Calculated properties

According to PBEsol+DMFT, orthorhombic molybdenum triiodide (MoI₃) (Pmmn) has a long-time d-shell moment in the paramagnet (maximum over sites) of 2.205 μB and a max. instantaneous d moment of 2.599 μB.